First-principles data

- TiCoNi2Si2 (#11), neutral Ni vacancy (4-fold site), 24-atom cell, from the pure elements: AM05 (remark: doubtful: it includes the strain energy of another functional's geometry) formation energy 2.1 eV
- Zr3RuFe2 (#123), neutral Zr vacancy (14-fold site), 24-atom cell: HISS density of states within about 0.4 eV of the Fermi level 0.390 states/eV per atom, spin polarisation near the Fermi level 4.67 %, net spin moment of the cell 13.87 μB, largest spin moment on one atom 2.607 μB